Calculated properties

compound & symmetry & case & theory & remark & initial-state part of the O 1s shift (relative to the perfect crystal) [eV] \\
\hline
α-quartz SiO2 & P3221 & C on O's site, charge +2, atom: O with 1 C at 1.28 Å and 1 Si at 1.79 Å, 1.2 Å from the defect & r2SCAN ΔSCF & such values missed their lab check & 4.79 \\